HSE06 ΔSCF on r2SCAN+rVV10 geometries run on zinc-blende ZnS(110), with one H2S for each top Zn, a third of them split into SH and H, surface S atom (bonded to H and Zn; accepting an H bond from N, donating an H bond to S; level with the adsorbate-free surface's top heavy atom) beside reacted SiMe3(NMe2) (turned into C5H16NSi (with H from the slab, with no bond to the surface)), coverage 0.82 per nm² (remark: its lab check passed, but had no case like this; the surface is metastable, as it has a lower form; other products may be lower) finished: binding energy E_b of the sulfur 2p3/2 level with respect to the vacuum level of the surface without adsorbates (calibrated to one measured line) = 166.56 eV, sulfur 2p3/2 core-electron binding energy shift (ΔCEBE) from the same level in the substrate = 0.20 eV
PBEsol with a finer k-mesh on r2SCAN+rVV10 geometries run on short-circuited Ru(0001)/Hf₀.₅Zr₀.₅O₂(111)/Ru(0001) capacitor with a polar Pca2_1 film, 6 cation planes thick, ordered alloy, hcp Ru strained to fit the film, abrupt single-domain model, polarization counted from cubic fluorite, with Pt in place of the metal of the electrode's first plane at its top interface (remark: not checked against measurements) finished: up-polarity energy with respect to down polarity = -0.43 J m⁻²